Crystal, Symmetry, Case, Functional, Longitudinal elastic constant CL in the small-strain limit [GPa]
GeTe, R3m, "polar rhombohedral structure, in uniaxial strain normal to (10-10), lateral lattice held", r2SCAN, 81